{"formula": "α-cristobalite SiO2(101) with 4.9 single silanols per nm²", "case": "etch step (*O)2SiF2 + HBr(g) → (*O)SiBrF2 + *OH (HBr breaking the Si-O back bond; once the site has reacted with 1 HF), 1.63 nm² cell", "xc": "transition-state theory on HSE06-D3(BJ)//r2SCAN+rVV10 with a ωB97M-V cluster correction", "remark": "r2SCAN+rVV10 missed its lab check on barriers", "log10 of the elementary-step rate per free surface site in s⁻¹ from the gas at p = 1 Torr and T = 25 °C": -19.2, "log10 of the elementary-step rate per free surface site in s⁻¹ from the gas at p = 1 Torr and T = 250 °C": -10.2, "log10 of the elementary-step rate per free surface site in s⁻¹ from the gas at p = 1 Torr and T = 600 °C": -5.3, "log base 10 of the per-second reaction rate constant of the adsorbed species at 25 °C": -15.8, "log base 10 of the per-second reaction rate constant of the adsorbed species at 250 °C": -3.9, "log base 10 of the per-second reaction rate constant of the adsorbed species at 600 °C": 2.4}